Formula & System & Theory & Remark & E_coads (both molecules before reaction, negative when bound) [eV] \\
\hline
amorphous SiO2 with a free OH density of 1.4 nm⁻² & etch step (*O)3Si(OH) + HF(g) + HF(g) → (*O)2SiF(OH) + *OH + HF(g) (HF breaking the Si-O back bond, with a second HF as the proton's relay), at the Si atom initially coordinated to four O atoms at 1.62, 1.63, 1.65 and 1.66 Å, breaking the 1.66 Å bond, 1.45 nm² supercell & r²SCAN+rVV10 & not checked against measurements; a lower adsorbed state, with the proton already passed, may exist; one patch of a glass that a learned potential made; one site of one small amorphous model; the surface is metastable, as it has a lower form & -1.38 \\